| Compound | Symmetry | System | Theory | Remark | Result |
|---|---|---|---|---|---|
| bond-breaking step HCOOH* → COOH* + H* on chlorine-precovered molybdenum (321), 7.2 Cl nm⁻² | - | lateral cell area: 1.11 nm² | r2SCAN+rVV10//rev-vdW-DF2 | not checked against measurements; the layer rearranges into a higher form than its reference, and a lower one may exist | reaction energy with each species adsorbed separately -0.56 eV |
| magnesium- and hafnium-codoped wurtzite AlN, with 16.7% and 16.7% of cation sites occupied, respectively | - | (0001) thin film, in-plane biaxial strain -3%, one Al32Mg8Hf8N48 quasirandom supercell, homogeneous ferroelectric switching along the path through the planar h-BN-like configuration | HSE06 on r2SCAN+rVV10 geometries | not checked against measurements | ferroelectric switching energy barrier 482.6 meV per formula unit |
| single Co adatom on Si-substituted Al(111) (Si in 1/4 of the top layer) | - | - | transition-state theory on r2SCAN+rVV10 | not checked against measurements; the adatom is metastable, as it's lower once it enters or rearranges the surface; it's partly embedded in the top layer; the added element's arrangement is assumed; the prefactor is assumed, and may be tenfold off | adatom hop rate per path along the easy diffusion direction at 25 °C 1.3e-05 s⁻¹; adatom hop rate per path along the easy diffusion direction at 100 °C 0.060 s⁻¹; adatom hop rate per path along the easy diffusion direction at 250 °C 930 s⁻¹; adatom hop rate per path along the easy diffusion direction at 400 °C 210000 s⁻¹ |
| reactant complex of the gas-phase abstraction TaH3Cp2 + O → TaH2Cp2 + OH | - | triplet state | ωB97X-D3(BJ) | - | interatomic distance R(Ta-H) for the bond cleaved during the reaction 1.75 angstrom; tantalum-hydrogen bond order from Mayer analysis for the bond that the reaction breaks 0.85; O-H internuclear distance for the bond formed in going from reactants to products 2.57 angstrom; O-H MBO (bond formed on reaction) 0.00 |
| hexagonal La2O3 | P-3m1 | Al on La's site next to Ge on La's site, charge 0, spin 1/2, about C1 symmetry, nucleus: O with 1 Ge at 1.83 Å, 1 Al at 1.86 Å and 2 La at 2.63 to 2.64 Å, 1.83 Å from the atom with the most spin | r2SCAN on HSE06 geometries | this charge is never the stable one | CQ(¹⁷O) -4.80 MHz; Voronoi spin population of the atom 0.077 electrons |
| reaction Cu(dmap)2* + H* → Cu(dmap)* + Hdmap* on Al/Cu-terminated θ-CuAl2(101) | - | Hdmap: 1-dimethylamino-2-propanol, dmap: 1-dimethylamino-2-propoxide | harmonic transition-state theory on optB88-vdW//rev-vdW-DF2 | the same calculation in rev-vdW-DF2 missed its lab check on barriers; the barrier may be far too high, as the path may not begin at the reactant's lowest pose; only an estimate, as no saddle converged | log10 kb (s⁻¹ per site, unit coverages) at 300 °C 5.1 |
| dissociation step *IrCl(CO)3 → *IrCl(CO)2 + *CO on B/Ir(111) with 21.3 B atoms per nm² already on the surface | - | lateral cell area: 1.03 nm² | r2SCAN+rVV10//rev-vdW-DF2 | the same calculation in rev-vdW-DF2 missed its lab check on clean surfaces' barriers; the barrier may be too high, as the path starts above the reactants' lowest state; the search may have missed a lower arrangement of the layer | ETS relative to the gas-phase reactant -1.62 eV; transition-state energy relative to that on the clean surface, both referenced to the gas phase 2.30 eV |
| clean Ag(111) | - | ordered monolayer of the carboxylic acid C11H5F17O2 (R-COOH → RCOO* + ½ H2, R = 1H,1H,2H,2H-perfluorodecyl), molecular coverage 2.32 nm⁻², 1 per periodic cell | optB88-vdW on rev-vdW-DF2 geometries | not checked against measurements | energy of reaction per attached molecule starting from the unfunctionalised substrate and the gas (negative if downhill) -1.42 eV |